First-principles data

[r2SCAN] c-In2O3, defect pair of a native O interstitial and an interstitial H atom, net charge +1 e: QTAIM charge of a single In atom 3.5 Å away from the defect centre = 1.94 e, QTAIM charge of a single O atom 3.6 Å away from the defect centre = -1.28 e, QTAIM charge of a single O atom 3.7 Å away from the defect centre = -1.27 e, QTAIM charge of a single In atom 3.9 Å away from the defect centre = 1.94 e